With LAK on r2SCAN geometries, we obtain for a Ga atom (neighbours O at 1.88, 1.91, 1.95, 1.99 and 2.17 Å; nearest metal Zn at 3.07 Å; 4.42 Å from the defect) at an O vacancy (charge +1; the missing O was bonded to 3 In and 1 Ga; nearest metals In at 2.1 Å, In at 2.2 Å, In at 2.3 Å, Ga at 2.3 Å and Ga at 3.3 Å) in amorphous InGaZnO4 (remark: not checked against measurements; a learned potential made the glass; it may ionize in a larger cell; the isotropic part lacks core polarization; this form is never the stable one in HSE06) a Ga-69 isotropic HFCC of 88.0 MHz, a smallest-magnitude ⁶⁹Ga A-tensor principal value of 85.0 MHz, a ⁶⁹Ga hyperfine coupling Ayy (intermediate-magnitude principal value) of 86.0 MHz and a ⁶⁹Ga HFC tensor principal value of greatest magnitude of 94.0 MHz.
With r²SCAN, we obtain for a Zn atom (neighbours O at 1.92, 1.92 and 2.04 Å; nearest metal Zn at 2.69 Å; 1.98 Å from the defect) at an O vacancy (charge +1; the missing O was bonded to 1 In and 3 Zn; nearest metals Zn at 2.0 Å, In at 2.0 Å, Zn at 2.3 Å, Zn at 2.4 Å and Zn at 3.6 Å) in amorphous oxide of In and Zn in the atomic ratio 1:5 (remark: not checked against measurements; a learned potential made the glass; the isotropic part lacks core polarization; this form is never the stable one in HSE06) an a_iso(⁶⁷Zn) of 83.0 MHz, a principal ⁶⁷Zn HFCC (smallest in magnitude) of 75.0 MHz, a zinc-67 principal hyperfine parameter A of intermediate magnitude of 79.0 MHz and a ⁶⁷Zn hyperfine tensor eigenvalue of greatest magnitude of 97.0 MHz.
With harmonic transition-state theory on optB88-vdW//rev-vdW-DF2, we obtain for the reaction Ru(dmbd)(CO)3* → Ru(CO)3* + dmbd* on Ru(0001) precovered with 0.6 dmbd per nm² (1.59 nm² cell, dmbd: 2,3-dimethylbutadiene) (remark: the same calculation in rev-vdW-DF2 missed its lab check on clean surfaces' barriers; a ligand is bound by another atom than usual; DFT didn't follow the whole path; may be too fast, as any rise to the separated fragments isn't counted) a base-10 logarithm of the forward reaction rate constant in s⁻¹ at 200 °C of -0.8, a base-10 logarithm of the forward reaction rate constant in s⁻¹ at 300 °C of 1.6 and a base-10 logarithm of the forward reaction rate constant in s⁻¹ at 400 °C of 3.4.
With r2SCAN+rVV10, we obtain for Al(NMe2)3 adsorbed on Si0.5Ge0.5(100)-(2×1), with one H on each dimer atom (coverage 0.82 per nm², intact) (remark: one random arrangement of the alloy; at best metastable, as a reacted form is lower in r2SCAN+rVV10) a slab deformation energy of 0.02 eV, an adsorbate distortion energy of 0.06 eV, an interaction energy of adsorbate and substrate frozen in their adsorbed geometries of -0.71 eV and an Ec^nl contribution to E_ads of -0.49 eV.
With HSE06, we obtain for near-interface oxygen vacancy in a-SiO2/a-InGaZnO4 (at a depth of 2.2 Å in amorphous InGaZnO4 from interface 1, with 1 Ga, 1 In and 1 Zn nearest neighbors) (remark: one site in one model; a metastable level; the glass itself may hold the carrier; this method missed its lab check) an E(+1/0) − EV, with EV of amorphous InGaZnO4 of 1.87 eV, a trap depth below the conduction band of amorphous InGaZnO4, +1/0 transition of 0.75 eV, an E(+1/0) − EV, with EV of amorphous SiO2 of 2.24 eV and a trap depth below the conduction band of amorphous SiO2, +1/0 transition of 5.23 eV.
Calculations on a free pair of neutral beryllium and zinc atoms (vs. Ecm, classical scattering on the repulsive part of V(r), lowest state found) with scalar-relativistic Hartree-Fock (remark: not checked against measurements) yield a σMT(E = 100 eV) of 1.80 Å², a σMT(E = 300 eV) of 0.952 Å², a σMT(E = 1000 eV) of 0.396 Å² and a σMT(E = 3000 eV) of 0.156 Å².
With B2GP-PLYP-D3(BJ)//ωB97X-D3(BJ), we obtain for the gas-phase electron-impact dissociative ionization OsF + e⁻ → Os⁺ + F + 2e⁻ (remark: not checked against measurements; includes a large, rough spin-orbit shift) a reaction threshold energy from thermochemistry at 0 K of 12.72 eV.
With DD-PBE0 on HSE06 geometries, we obtain for interstitial Ag in alpha-quartz SiO2 in P3221 (charge +2, spin 1/2, about C2 symmetry, nucleus: O with 2 Si at 1.64 to 1.66 Å and 1 Ag at 2.41 Å, 2.41 Å from the atom with the most spin, mean of 2 alike) an isotropic ¹⁷O HFCC of -20.6 MHz, a ¹⁷O anisotropic hfi parameter (A∥ − a)/2 of -8.41 MHz, a ¹⁷O quadrupolar coupling constant CQ of -4.91 MHz and a Voronoi atomic spin population ρ of 0.042 electrons.
With r2SCAN-D4//ωB97X-D3(BJ), we obtain for the reactant complex of the gas-phase reaction Hf(N(CH3)2)3Cp + SiH3NHSiH3 → Hf(N(SiH3)2)(N(CH3)2)3 + CpH (singlet; second reactant: a molecular model of an imide bridge; surface modeled: silicon nitride) (remark: not checked against measurements) an enthalpy relative to the separated reactants at 298 K of -30.7 kJ/mol.
Calculations on α-hafnium (relaxed using the r2SCAN functional) with PBEsol + Boltzmann transport with a constant mean free path (remark: not checked against measurements) yield a [ρ(B) − ρ(0)]/ρ(0) (orbital, B ⊥ J, mean of three axes, Bλ = 100 T nm) of 0.48 %, a [ρ(B) − ρ(0)]/ρ(0) (orbital, B ⊥ J, mean of three axes, Bλ = 1000 T nm) of 22 %, a longitudinal orbital MR ratio [ρ(B) − ρ(0)]/ρ(0) at Bℓ = 100 T nm, three-axis mean of 0.16 % and a longitudinal orbital MR ratio [ρ(B) − ρ(0)]/ρ(0) at Bℓ = 1000 T nm, three-axis mean of 3.4 %.
With PBE0-D3(BJ), we obtain for gaseous IrF5 a shortest Ir-F distance from center to ligand of 1.826 Å, a length of the longest bond between the Ir center and a ligand F atom of 1.876 Å, a q(Ir) from IAO population analysis, central atom of 2.22 e and a Bader partial charge on the central iridium atom of 2.49 e.
With r2SCAN+rVV10, we obtain for a surface Si atom (bonded to H and 2 Si, and to C of the adsorbate; 1.4 Å below the adsorbate-free surface's top heavy atom) beside reacted CO2 (inserted into a surface Si-Si bond) on Si(100)-(2×1) with one OH and one H coadsorbed on each dimer in a non-alternating arrangement along the row (0.85 nm⁻² coverage) (remark: other products may be lower) a bond length d(Si-H) of 1.49 Å, a length of the shortest silicon–silicon bond of 2.35 Å, an upper end of the Si–Si bond-length range of 2.37 Å and a surface–adsorbate Si–C bond length of 1.93 Å.
Calculations on a freestanding 0.88 nm (100) film of cubic CoSi (cobalt monosilicide) in P213 (16-atomic-layer slab, both surfaces Co/Si-terminated and cut 0.87 Å above the next Co/Si layer, T = 300 K, transport along the lower-conductance in-plane <100> direction, projected onto atomic spheres) with r²SCAN (remark: magnetic here, unlike the bulk, perhaps spuriously; functionals differ widely on its moments) yield a proportion of the total ballistic conductance G_bal in atomic plane 13 from the top (a plane of cobalt) of 14.3 %, a proportion of the total ballistic conductance G_bal in atomic plane 14 from the top (a plane of silicon) of 2.5 %, a proportion of the total ballistic conductance G_bal in atomic plane 15 from the top (a plane of silicon) of 1.2 % and a proportion of the total ballistic conductance G_bal in atomic plane 16 from the top (a plane of cobalt) of 9.9 %.
Calculations on the gas-phase dissociative electron attachment e⁻ + CuCp(NCMe) → CuCp⁻ + MeCN (NCMe: acetonitrile) with ωB97M-V//ωB97X-D3(BJ) (remark: not checked against measurements; a structure keeps a stray imaginary mode) yield a reaction threshold energy from thermochemistry at 0 K of 0.67 eV.
With r2SCAN+rVV10, we obtain for the reaction MoCl5 → MoCl5* (between the inhibitors) at a full inhibitor layer of acetic acid (bound by AcOH → C2H3O2* + ½ H2; 6.8 per nm²), less one molecule per cell, on clean (0001) facet of Co (in-plane cell area 1.47 nm²) (remark: not checked against measurements; the adsorbed precursor is ionized, so this holds only at about one per cell; the inhibitors move aside, over an unknown barrier; the top may be a constrained point on the way into the layer) a ΔE‡ (from the adsorbed state) of 0.24 eV.
With r²SCAN, we obtain for H in an interstitial position in 4H-silicon carbide (polytype 4H, total charge Q = +1) (remark: such values missed their lab check) an initial-state shift in C 1s core-electron binding energy (ΔCEBE) from its perfect-crystal value, for a single atom 3.3 Å from the defect center of 0.48 eV.
With rev-vdW-DF2, we obtain for Al(CH3)2 adsorbed on Al/Ni-terminated NiAl(110) (remark: this method missed its lab check) a formation energy E_f with respect to solid aluminum and gaseous CH4 and H2 of 0.21 eV.
Calculations on MoOBr3(ads) on Mo(110) with r2SCAN+rVV10//rev-vdW-DF2 (remark: the same calculation in rev-vdW-DF2 missed its lab check) yield an energy of adsorption (negative = exothermic) of -6.42 eV and an energy of formation from Mo(s), HBr(g), H2O(g) and H2(g) of -7.18 eV.
With transition-state theory on ωB97M-V//PBE0-D3(BJ), we obtain for the gas-phase reaction TaBr5 + SiH4 → TaHBr4 + SiH3Br (remark: not checked against measurements) a lg(k′/s⁻¹) at 200 °C and 100 Pa coreactant partial pressure, pseudo-first-order of -4.9, a lg(k′/s⁻¹) at 300 °C and 100 Pa coreactant partial pressure, pseudo-first-order of -3.5 and a lg(k′/s⁻¹) at 400 °C and 100 Pa coreactant partial pressure, pseudo-first-order of -2.6.
With transition-state theory on HSE06-D3(BJ)//r2SCAN+rVV10, we obtain for the reaction SiH2(g) + H* → SiH3* (insertion in a surface bond) at a surface Ga atom on GaN(0001):H (H-covered to 0.75 monolayer, 1.05 nm² periodic surface cell) (remark: not checked against measurements) a lg(k/s⁻¹), adsorbed state → TS, at 700 °C of 10.4, a lg(k/s⁻¹), adsorbed state → TS, at 900 °C of 10.9 and a lg(k/s⁻¹), adsorbed state → TS, at 1100 °C of 11.2.
With HSE06, we obtain for O vacancy close to the GaN(1-100)/SiO2 interface (layer: amorphous SiO2, distance from interface 2: 4.3 Å, bonded atoms: 2 Si) (remark: one site in one model; this method missed its lab check) an isotropic HFCC (29Si) of the atom with the largest spin population, charge state +1 of -1135.9 MHz.
Calculations on the aqueous conversion of [CrF2(OH)2(H2O)2]⁻ (octahedral, quartet) to [CrF2(OH)2(H2O)]⁻ (square pyramidal, quartet) (balanced with H2O(l)) with PBE0-D3(BJ)/SMD//B3LYP-D4 with no outer waters (remark: not checked against measurements) yield a ΔG°(25 °C) of 21.8 kJ/mol.
Calculations on polar orthorhombic HfO2 (space group Pca2₁) ((011) layer biaxially strained by +2%) with r2SCAN+rVV10 yield a mean Bader charge on Hf atoms of 2.73 e and a mean Bader charge on O atoms of -1.37 e.
With ωB97M-V/SMD//B3LYP-D4, we obtain for the first transition state in the aqueous cleavage of the Si-Si bond of Si(OH)3-SiH2OH (a cluster model of silicon) by HF (3 further explicit waters, etchant at 1 mol/L, associative path; at this point: Si-F forms and H transfer) a Wiberg bond order (WBO) of the silicon–silicon bond to the leaving group of 0.87, a q_IAO(central Si) of 1.50 e, an IAO-derived partial atomic charge on the Si being displaced of 0.78 e and a Wiberg bond order (WBO) of the forming silicon–fluorine bond of 0.20.